Task: estimate the HSE06 result for a substitutional zirconium impurity at the magnesium site (Zr_Mg) in MgO (M_tot = 0 μ_B at q = +2, M_tot = 1 μ_B at q = +1) (remark: such energies were too low in their lab check).
Answer: vertical PL energy, conduction band electron captured by the defect at q = +2 0.34 eV, vertical optical ionization energy, electron to the conduction band, initial charge state +1 2.90 eV, vertical transition energy for radiative hole capture, initial charge state +1 3.64 eV and vertical optical transition energy for hole ionization at q = +2 6.20 eV

Q: What does ωB97M-V//r2SCAN+rVV10 give for the etch step PF3(g) → F (on 1 Ga) + PF2 (on 1 P) (PF3 breaking its P-F bond) on bare GaP(110) (1.25 nm² cell) (remark: not checked against measurements)?
A: The activation energy from the adsorbed state is 0.70 eV, the energy of the transition state relative to the isolated reactants is 0.25 eV, the activation energy of the reverse reaction is 0.47 eV and the overall barrier (largest rise from any state to a later one) is 0.70 eV.

Task: estimate the rev-vdW-DF2 result for the band of the O-H stretch of hydrogen-bonded OH bonded to Hf and Si (one mode per cell) at the reacting site after the step O-H* + HfCl4 → O-HfCl3* + HCl on (0001)-oriented SiC (4H polytype) with one OH bonded to each uppermost silicon atom (supercell cross-section 1.0 nm²) (remark: an idealized termination; the product may have lower forms).
Answer: ν̃_harm 3363 cm-1

Task: estimate the r2SCAN+rVV10 result for the reaction Mg(CF3COO)2* → Mg vacancy + Mg(CF3COO)2(g) at a top Mg atom (originally bonded to 5 F) on MgF2(110) (1.58 nm^2 surface supercell) (remark: not checked against measurements; a state may be metastable).
Answer: E_des(etch product) 5.51 eV